DFT results

Si₃N₄(101̄0) (β phase, clean surface + 2.3 adsorbed HBr per nm²), reaction HBr(g) → HBr(surface, split or whole), lateral cell area of 1.32 nm² by RPBE//r2SCAN+rVV10 (remark: not checked against measurements; a rebuilt layer, which a real surface needn't reach) → mean reaction energy (from zero up to this coverage) -3.72 eV, mean reaction energy (from 1.5 per nm² up to this coverage) -3.82 eV
non-crystalline In–Ga–Zn oxide with [In]:[Ga]:[Zn] = 4:1:1, In atom (bonded to 6 O; 3.50 Å from the defect) at an O vacancy with one H 3.2 Å away (charge -1; as H on metal; the missing O was bonded to 2 In, 1 Ga and 1 Zn; the metals nearest to the vacant site are Ga at 1.5 Å, In at 1.9 Å, In at 2.1 Å, Ga at 3.7 Å and In at 3.8 Å) by DFT-r2SCAN (remark: such values missed their lab check, which had only other elements; a learned potential made the glass; it may ionize in a larger cell; metals trap two of the electrons, and in HSE06 such forms are almost never as stable as charge +1; includes a lasting rearrangement of the glass) → quadrupole coupling C_Q of ¹¹⁵In -164 MHz, field-gradient asymmetry η 0.76
the aqueous conversion of [Fe(C4H4O6)(OH)(H2O)3]⁻ (distorted trigonal bipyramidal, quintet, ligand bound by 1 carboxyl O, protonated at alcohol O ×2) to [Fe(C4H3O6)(H2O)3]⁻ (octahedral, quintet, ligand bound by 1 alcohol O, 1 alcohol OH and 1 carboxyl O, protonated at coordinated alcohol O), balanced by liquid water; ligand, in any protonation state: L-tartrate by LC-ωPBE-D3(BJ)/SMD//B3LYP-D4 with no outer waters (remark: not checked against measurements) → standard Gibbs energy change at 25 °C -2.1 kJ/mol
non-crystalline In–Ga–Zn oxide with [In]:[Ga]:[Zn] = 3:2:1, O atom (bonded to 1 In and 2 Ga; 2.93 Å from the defect) at an O vacancy (charge 0; the missing O was bonded to 1 In and 2 Ga; nearest metals Ga at 1.5 Å, Ga at 1.7 Å, In at 2.7 Å, Ga at 3.3 Å and Zn at 3.6 Å) by HSE06 on r2SCAN geometries (remark: such values missed their lab check; a learned potential made the glass) → quadrupole coupling C_Q of ¹⁷O 6.23 MHz
Ru(dmbd)(CO)3 adsorbed on Ru(0001) precovered with 7.5 CO per nm², 1.59 nm² cell, dmbd: 2,3-dimethylbutadiene by rev-vdW-DF2 → net Bader charge on the adsorbate -0.83 e, work function change on adsorption -0.91 eV, highest harmonic wavenumber of the adsorbate 3139 cm-1
monoclinic gallia, pair made of gallium-site tin and gallium-site lithium (Sn(Ga)–Li(Ga)), charge 0, spin 1/2, on the Ga site with 6 O at a mean 2.00 Å and the Ga site with 6 O at a mean 2.00 Å, about C1 symmetry, nucleus: Ga with 4 O at 1.80 to 1.88 Å, 3.31 Å from the atom with the most spin by DFT-HSE06 (remark: the isotropic part lacks core polarization) → isotropic ⁶⁹Ga hyperfine coupling a -5.97 MHz, axial ⁶⁹Ga hyperfine coupling b (A∥ = a + 2b) 0.47 MHz
α-cristobalite SiO2(101) with 4.9 single silanols per nm², band of the Si-O stretch of OH bonded to Si (one mode per cell) at the reacting site after the step O-H* + RuCp2 → O-Ru(C5H5)* + CpH, 1.6 nm² cell by r2SCAN+rVV10 (remark: not checked against measurements; the product may have lower forms) → infrared intensity (per cell, field normal to the surface) 54 km/mol
corundum (aluminium oxide), aluminum-site molybdenum (Mo(Al)), charge 0, spin 3/2, about C3 symmetry, nucleus: O with 3 Al at 1.82 to 1.97 Å and 1 Mo at 2.03 Å, 2.03 Å from the atom with the most spin, mean of 3 alike by DFT-HSE06 → principal ¹⁷O hyperfine value (smallest in size) -1.59 MHz, principal ¹⁷O hyperfine value (middle in size) -3.29 MHz, principal ¹⁷O hyperfine value (largest in size) 3.89 MHz, core-polarization part of the isotropic ¹⁷O hyperfine coupling 2.02 MHz
In and La co-doped wurtzite AlN (16.7% and 16.7% of cation sites, respectively), fully relaxed, single Al₃₂In₈La₈N₄₈ SQS by DFT (LDA) → static permittivity perpendicular to c (at fixed strain) 12.57, static permittivity along c (at fixed strain) 14.51
cubic BN (F-43m) containing 1.3×10²¹ cm⁻³ substitutional Si on B sites (1.56% site fraction), periodically repeated neutral dopants, lattice constants fixed at the undoped r2SCAN values, no SOC by DFT-r2SCAN (remark: the same calculation in HSE06 missed its lab check) → calculated change in the band gap on doping (between the host-like band edges) -0.123 eV
Re(0001) (clean surface), ordered monolayer of the phosphonic acid C6H7O3P (R-PO(OH)2 → RPO3H* + ½ H2, R = phenyl), 4.36 molecules/nm², 2 per cell by rev-vdW-DF2 (remark: this kind of calculation missed its lab check; such tilts were far too large) → mean tilt of the tails from the surface normal 3.5 degrees
NbAl3 [I4/mmm], He trapped at a vacancy of Al, the lowest of the inequivalent Al sites, He next to 4 Nb and 8 Al by PBEsol on rescaled r2SCAN geometries (remark: not checked against measurements) → binding energy of interstitial He to the vacancy (positive if they attract, without zero-point energy) 2.18 eV, binding energy of interstitial He to the vacancy (positive if they attract, with zero-point energy from r2SCAN) 2.22 eV